Computed values

PBEsol run on CeLaSb2Te2 (space group P4mm, #99), -1.5% strain along the [100] axis, no transverse cell relaxation finished: mean nearest-neighbour distance = 3.130 Å, shortest bond length from Ce to its first coordination sphere = 3.155 Å, maximum first-shell Ce–neighbour separation r_max = 3.296 Å